r²SCAN run on orthorhombic La₂RuSi₃ (space group Fmmm, #69) finished: n(La 5d) per atom summed over filled states = 2.1, mean energy of the filled lanthanum 5d states measured from the Fermi level = -2.29 eV, n(La 4f) per atom summed over filled states = 0.2, mean energy of the filled lanthanum 4f states measured from the Fermi level = -1.37 eV, n(Ru 4d) per atom summed over filled states = 7.5, mean energy of the filled ruthenium 4d states measured from the Fermi level = -1.77 eV
r2SCAN+rVV10 run on triclinic C₁₆H₁₃N₃O₆S (space group P1̄, #2) finished: average QTAIM atomic volume of C = 9.4 Å^3, average QTAIM atomic volume of H = 5.8 Å^3, average QTAIM atomic volume of O = 17.7 Å^3, average QTAIM atomic volume of N = 10.5 Å^3, average QTAIM atomic volume of S = 5.6 Å^3
r²SCAN run on TiNi4Pt (space group P6/mmm) finished: EFG tensor eigenvalue Vzz for Ti = -2.14 ×10²¹ V/m², ηQ(Ti) = 0.00, Ti quadrupolar coupling constant CQ (absolute value) = 12.8 MHz, highest nuclear quadrupole resonance frequency of titanium = 2.74 MHz, EFG tensor eigenvalue Vzz for Ni = -1.81 ×10²¹ V/m², ηQ(Ni) = 0.00
r²SCAN run on tetragonal Sr₂SnGe₂ (space group P4/mbm, #127) finished: CIELAB lightness L* = 78, CIELAB a* = -4, b* = 2, chroma in the CIE L*a*b* colour space = 4
r²SCAN run on orthorhombic NaAuS (space group Ccce, #68) finished: energy separation between the two highest valence bands = 0.00 eV
r2SCAN+U run on Mg2Mn3O8 (space group P63mc) finished: formation energy per atom = -2.25 eV/atom
r²SCAN run on tetragonal MnPd₇Te₂ (space group I4/mmm, #139) finished: elastic modulus c11 = 153 GPa, elastic modulus c12 = 116 GPa, elastic modulus c13 = 119 GPa, elastic modulus c33 = 169 GPa, elastic modulus c44 = 56.4 GPa, elastic modulus c66 = 47.0 GPa
r2SCAN shifted to the HSE06 gap run on triclinic Ge₃Si₁₃ (space group P1, #1) finished: calculated offset of the absorption onset above the band gap = 1.53 eV, E_onset (direct absorption, α = 10/μm) = 3.07 eV, coefficient of direct absorption for 589 nm light = 0.22 per μm, limiting efficiency of a 0.5-micrometre-thick solar cell based on the direct absorption spectrum = 6.0 %